Computed values

* monoclinic hafnium oxide (#14), Sn–C defect pair (Sn(Hf)–C(O)), lowest-energy configuration for each charge state: HSE06 hybrid DFT (remark: its two charges lie on unlike sites or axes; not checked against measurements) thermodynamic transition level ε(+2/-2) relative to the valence band maximum at a hydrostatic volumetric strain of -1.5% 3.037 eV, thermodynamic transition level ε(+2/-2) relative to the valence band maximum at a hydrostatic volumetric strain of +1.5% 3.010 eV, defect level E(+2/-2) − E_v, (001) biaxial strain of -2% 3.103 eV, defect level E(+2/-2) − E_v, (001) biaxial strain of +2% 3.004 eV, Fermi level above E_V at which the stable charge state changes between +2 and -2, at -1% strain under uniaxial stress along [100] 3.078 eV, Fermi level above E_V at which the stable charge state changes between +2 and -2, at +1% strain under uniaxial stress along [100] 2.954 eV